DFT results

Calculations on a Mo atom (in ClH3MoO3; bonded to 3 O and Cl, and to 2 O of the surface) of the adsorbed product of the step O-MoCl2(OH)2* + H2O → O-MoCl(OH)3* + HCl (earlier: MoCl5 binds at O-H and loses Cl as HCl, then H2O replaces the grafted group's Cl with OH, releasing HCl (twice)) on α-cristobalite SiO2(101) with 4.9 single silanols per nm² (coverage 0.61 per nm²) with PBEsol ΔSCF on r2SCAN+rVV10 geometries (remark: not checked against measurements; the product may have lower forms; about the mean of a spin-split line; functionals disagree widely; less sure for a transition metal in a compound) yield a core-level Mo 3d5/2 binding-energy shift (relative to Mo bonded to 6 C in gaseous hexacarbonylmolybdenum) of 2.67 eV.